Calculated properties

| Crystal | Method | Remark | Result |
|---|---|---|---|
| PbClF(001)/PdSe2(001) heterojunction | r2SCAN+rVV10 with HSE06 band edges | - | valence band discontinuity ΔE_v (positive if higher in PbClF) -2.85 eV |
| junction between InAs1−xSbx (x = 0.125) and AlxGa1−xSb (x = 0.625) (substrate: GaSb(001)) | HSE06 + SOC | - | conduction band discontinuity ΔE_c (positive if higher in Al0.625Ga0.375Sb) 1.37 eV; valence band discontinuity ΔE_v (positive if higher in InAs0.875Sb0.125) -0.207 eV; calculated band gap of InAs0.875Sb0.125 0.135 eV; calculated band gap of Al0.625Ga0.375Sb 1.30 eV |
| Cmcm YSi(111) on F-43m ZnS(110) | r2SCAN+rVV10 with HSE06 band edges | this method failed a lab check: a barrier's change between two metals on one substrate | n-type SBH 1.20 eV; p-type SBH 2.20 eV |
| R-3m NaInS2(10-14) on P-4m2 HgCdTe2(100) [zincblende (110)] | r2SCAN+rVV10 with HSE06 band edges | - | valence band discontinuity ΔE_v (positive if higher in NaInS2) -1.20 eV; conduction band discontinuity ΔE_c (positive if higher in NaInS2) 1.17 eV |